## underdense amorphous InGaZnO<sub>4</sub> of density 4.75 g/cm³, In atom (bonded to 5 O at 2.04 to 2.23 Å) (the lower in coupling of 2 such), defect-free, melt-quenched sample 8
HSE06 on r2SCAN geometries results
remark: such values missed their lab check, which had only other elements; a learned potential made the glass
¹¹⁵In quadrupolar coupling constant C_Q: -324 MHz